DFT results

1. aqueous cleavage of the Si-O bond of Si(CH3)2-O in the ring Si(CH3)2O(SiH2O)2 (a cluster model of a low-k organosilicate) by F⁻, associative attack at 1 molar etchant, with 3 more water molecules included explicitly: PBE0-D3(BJ)/SMD//B3LYP-D4 (remark: this method missed its lab check; the change with temperature is unreliable) lg(k/s⁻¹) per bond from Eyring theory at 80 °C and c(etchant) = 1 mol/L 0.7
2. the aqueous cleavage of the Si-H bond of Si(OSiH3)(SiH3)2-H (a cluster model of silicon's native oxide) by OH⁻, 3 further explicit waters, etchant at 1 mol/L, associative path: LC-ωPBE-D3(BJ)/SMD//B3LYP-D4 (remark: this method missed its lab check; the change with temperature is unreliable; rough, as its top isn't a saddle) lg(k/s⁻¹) per bond from Eyring theory at 80 °C and c(etchant) = 1 mol/L 4.7